| formula | theory | remark | result | expt. |
|---|---|---|---|---|
| In<sub>2</sub>AsP(110) with a Ga overlayer | r²SCAN with HSE06 band edges | this method failed a lab check: a barrier's change between two contacts on one III–V crystal; this method failed a lab check: a barrier's change between two nitrides or other such compounds on Si or Ge | electron barrier 0.0531 eV; hole barrier 0.698 eV | - |
| rhombohedral Sb(0001) on a cubic La<sub>2</sub>O<sub>3</sub>(110) substrate | r²SCAN+rVV10 with HSE06 band edges | this method failed a lab check: a barrier's change between two metals on one substrate | electron barrier 2.44 eV; hole barrier 2.47 eV | - |
| monolayer HfS2 on TaC(100) | r²SCAN+rVV10 with HSE06 band edges | this method failed a lab check: a barrier's change between two contacts, against spectra | electron barrier 0.262 eV; hole barrier 1.79 eV | - |
| P63/mmc Ti2InN(0001) on P63/mmc CaIn2P2(0001) | r²SCAN+rVV10 with HSE06 band edges | this method failed a lab check: a barrier's change between two metals on one substrate | electron barrier 1.19 eV; hole barrier -0.0441 eV | - |
| Tm on InAlAs2(001) | r²SCAN with HSE06 band edges | this method failed a lab check: a barrier's change between two contacts on one III–V crystal; this method failed a lab check: a barrier's change between two nitrides or other such compounds on Si or Ge; 4f levels left out | electron barrier 0.540 eV; hole barrier 0.820 eV | - |
| hexagonal Pr(0001) on a trigonal La<sub>2</sub>O<sub>3</sub>(0001) substrate | r²SCAN+rVV10 with HSE06 band edges | this method failed a lab check: a barrier's change between two metals on one substrate; 4f levels left out | electron barrier 0.928 eV; hole barrier 4.35 eV | - |
| P42/mnm TaO2(100) on F-43m BAs(110) | r²SCAN+rVV10 with HSE06 band edges | this method failed a lab check: a barrier's change between two metals on one substrate | electron barrier 1.11 eV; hole barrier 0.649 eV | - |
| Pd on Si(001) | r²SCAN with HSE06 band edges | - | electron barrier 0.617 eV; hole barrier 0.502 eV | Pd on Si: Schottky barrier for electrons = 0.71 eV ((111) face, n-type, not corrected for image-force lowering, internal photoemission yield), Schottky barrier for holes = 0.38 eV (p-type) |
| P-Ti<sub>3</sub>AlC(100) on an orthorhombic SrCaSi(001) substrate | r²SCAN+rVV10 with HSE06 band edges | this method failed a lab check: a barrier's change between two metals on one substrate | electron barrier 0.368 eV; hole barrier 0.474 eV | - |
| Fm-3m Pt(111) on P-1 Mg2V2O7(001) | r²SCAN+rVV10 with HSE06 band edges | this method failed a lab check: a barrier's change between two metals on one substrate | electron barrier 0.733 eV; hole barrier 3.49 eV | - |
| GaP(110) with a GdSi overlayer | r²SCAN with HSE06 band edges | this method failed a lab check: a barrier's change between two contacts on one III–V crystal; this method failed a lab check: a barrier's change between two nitrides or other such compounds on Si or Ge; 4f levels left out | electron barrier 1.56 eV; hole barrier 0.674 eV | - |
| Fm-3m LaMg3(100) on C2/c Y2MoO6(100) | r²SCAN+rVV10 with HSE06 band edges | this method failed a lab check: a barrier's change between two metals on one substrate | electron barrier 0.343 eV; hole barrier 2.99 eV | - |
| single-layer MoSSe (Se side down) in contact with In(001) | r²SCAN+rVV10 with HSE06 band edges | this method failed a lab check: a barrier's change between two contacts, against spectra | electron barrier 0.664 eV; hole barrier 1.28 eV | - |
| Si(110) with a CaGe overlayer | r²SCAN with HSE06 band edges | - | electron barrier 0.739 eV; hole barrier 0.380 eV | - |
| CdSe(000-1) with a Ru overlayer | r²SCAN with HSE06 band edges | this method failed a lab check: a barrier's change between two contacts on one III–V crystal; this method failed a lab check: a barrier's change between two nitrides or other such compounds on Si or Ge | electron barrier 0.251 eV; hole barrier 1.16 eV | - |
| body-centered cubic Ta(110) on a tetragonal CdGeAs<sub>2</sub>(110) substrate | r²SCAN+rVV10 with HSE06 band edges | this method failed a lab check: a barrier's change between two metals on one substrate | electron barrier -0.217 eV; hole barrier 0.671 eV | - |
| tetragonal Fe<sub>2</sub>B(001) on a tetragonal XeIF<sub>7</sub>(001) substrate | r²SCAN+rVV10 with HSE06 band edges | this method failed a lab check: a barrier's change between two metals on one substrate | electron barrier 1.18 eV; hole barrier 3.52 eV | - |
| hexagonal Mg(0001) on a rhombohedral MgB<sub>9</sub>N(0001) substrate | r²SCAN+rVV10 with HSE06 band edges | this method failed a lab check: a barrier's change between two metals on one substrate | electron barrier 1.17 eV; hole barrier 1.18 eV | - |
| tetragonal TiAl(110) on a rhombohedral Ba<sub>2</sub>NF(10-14) substrate | r²SCAN+rVV10 with HSE06 band edges | this method failed a lab check: a barrier's change between two metals on one substrate | electron barrier 0.0241 eV; hole barrier 1.81 eV | - |
| face-centered cubic Au(100) on a tetragonal BiOCl(001) substrate | r²SCAN+rVV10 with HSE06 band edges | this method failed a lab check: a barrier's change between two metals on one substrate | electron barrier -0.127 eV; hole barrier 3.49 eV | - |
| Tm on InP(001) | r²SCAN with HSE06 band edges | this method failed a lab check: a barrier's change between two contacts on one III–V crystal; this method failed a lab check: a barrier's change between two nitrides or other such compounds on Si or Ge; 4f levels left out | electron barrier -0.250 eV; hole barrier 1.59 eV | - |
| tetragonal MoSi<sub>2</sub>(001) on a palmierite-type Ba<sub>3</sub>V<sub>2</sub>O<sub>8</sub>(01-12) substrate | r²SCAN+rVV10 with HSE06 band edges | this method failed a lab check: a barrier's change between two metals on one substrate | electron barrier 1.21 eV; hole barrier 4.13 eV | - |
| single-layer InSe in contact with Zn(10-10) | r²SCAN+rVV10 with HSE06 band edges | this method failed a lab check: a barrier's change between two contacts, against spectra | electron barrier 0.213 eV; hole barrier 2.20 eV | - |
| I41/amd YSi2(101) on Pna21 MgSiN2(100) | r²SCAN+rVV10 with HSE06 band edges | this method failed a lab check: a barrier's change between two metals on one substrate | electron barrier 2.95 eV; hole barrier 2.64 eV | - |
| InP(110) with a Ni overlayer | r²SCAN with HSE06 band edges | this method failed a lab check: a barrier's change between two contacts on one III–V crystal; this method failed a lab check: a barrier's change between two nitrides or other such compounds on Si or Ge | electron barrier 0.507 eV; hole barrier 0.829 eV | Ni on InP: Schottky barrier for electrons = 0.32 eV (300 K, n-type; average where reported values spread), Schottky barrier for holes = 0.96 eV ((110) face, 300 K, p-type, chemically etched surface, I-V) |
| face-centered cubic Pd(100) on an orthorhombic Bi<sub>2</sub>TeO<sub>5</sub>(100) substrate | r²SCAN+rVV10 with HSE06 band edges | this method failed a lab check: a barrier's change between two metals on one substrate | electron barrier 1.45 eV; hole barrier 1.63 eV | - |
| TiAl3-type NbGa<sub>3</sub>(001) on a cubic ZnS(100) substrate | r²SCAN+rVV10 with HSE06 band edges | this method failed a lab check: a barrier's change between two metals on one substrate | electron barrier 1.35 eV; hole barrier 2.06 eV | - |
| hexagonal Ru(0001) on a β-BeO<sub>2</sub>H<sub>2</sub>(101) substrate | r²SCAN+rVV10 with HSE06 band edges | this method failed a lab check: a barrier's change between two metals on one substrate | electron barrier 2.77 eV; hole barrier 4.84 eV | - |
| tetragonal Nb<sub>5</sub>Si<sub>3</sub>(110) on an orthorhombic YAlO<sub>3</sub>(100) substrate | r²SCAN+rVV10 with HSE06 band edges | this method failed a lab check: a barrier's change between two metals on one substrate | electron barrier 2.62 eV; hole barrier 4.74 eV | - |
| Fm-3m TiN(100) on Pnma PbBr2(100) | r²SCAN+rVV10 with HSE06 band edges | this method failed a lab check: a barrier's change between two metals on one substrate | electron barrier 0.503 eV; hole barrier 3.01 eV | - |
| Ru(0001) deposited on PbWO<sub>4</sub>(101) | r²SCAN+rVV10 with HSE06 band edges | - | electron barrier 1.66 eV | - |
| AlGaSb<sub>2</sub>(001) with a K overlayer | r²SCAN with HSE06 band edges | this method failed a lab check: a barrier's change between two contacts on one III–V crystal; this method failed a lab check: a barrier's change between two nitrides or other such compounds on Si or Ge | electron barrier 0.154 eV; hole barrier 0.694 eV | - |